Calculations on CaInSnH [P3m1] with r²SCAN yield a mean electron mass of 0.20 m_e.
With HSE, we obtain for InGa3Sb2As2 [Pm, no. 6] (remark: doubtful: the gap is so narrow that the bands may be inverted) a mean electron mass of 0.03 m_e.
With MS1, we obtain for TiAs2O6F2 [P-3, no. 147] (remark: doubtful) a mean electron mass of 1.90 m_e.
Calculations on SrO3 [Aea2, no. 41] with r2SCAN+D4 yield a mean electron mass of 1.22 m_e.
Calculations on MgAs2 [I4122, no. 98] with optB86b-vdW yield a mean electron mass of 0.13 m_e.
Calculations on Ca2SrO3 [P-3m1, no. 164] with GGA-PBEsol yield a mean electron mass of 0.53 m_e.
Calculations on BeCd2S2Se [Imm2] with r2SCAN+D3(BJ) yield a mean electron mass of 0.19 m_e.
Calculations on Bi4S4I3Cl [P3m1, no. 156] with rVV10 yield a mean electron mass of 0.75 m_e.
Calculations on Ba4Tl3InAs4 [Cm, no. 8] with r2SCAN+D4 (remark: doubtful) yield a mean electron mass of 0.72 m_e.
With GGA-PBEsol, we obtain for BaSr2W2O9 [R3m] a mean electron mass of 0.80 m_e.
Calculations on Au2CdHfSe2Te2 [Fmm2, no. 42] with AM05 yield a mean electron mass of 0.27 m_e.
With r²SCAN, we obtain for Li5YO4 [C2/m, no. 12] a mean electron mass of 0.72 m_e.
With LDA, we obtain for ordered Na0.75Li0.25H [Pm-3m, no. 221] a mean electron mass of 0.66 m_e.
Calculations on Ag2SrSnCl6 [R3] with r²SCAN yield a mean electron mass of 1.19 m_e.
With r2SCAN+rVV10, we obtain for BaGa2PbO6 [R-3, no. 148] a mean electron mass of 0.39 m_e.
With GGA-PBEsol, we obtain for Mg3Zn4S5Se2 [R3m, no. 160] a mean electron mass of 0.18 m_e.